| Crystal | Symmetry | System | Theory | Remark | γ<sub>surf</sub> [J m-2] |
|---|---|---|---|---|---|
| (001) PdNiSi<sub>2</sub> surface | P2<sub>1</sub>/m | film 11.7 angstroms in thickness | SevenNet-0 (machine-learned potential) | - | 1.02 |
| (11-20) 1H-CaAlSi surface | - | film 10.5 angstroms in thickness | DFT-r2SCAN | doubtful: it includes the strain energy of another functional's geometry | 1.08 |
| (11-20) ordered InP<sub>0.6</sub>Sb<sub>0.4</sub> surface | R3m | film 8.7 angstroms in thickness | PBE+D3(BJ) | doubtful: it includes the strain energy of another functional's geometry | 0.57 |
| (100) D022-TiGa<sub>3</sub> surface | - | film 3.8 angstroms in thickness | DFT-PBE | - | 1.37 |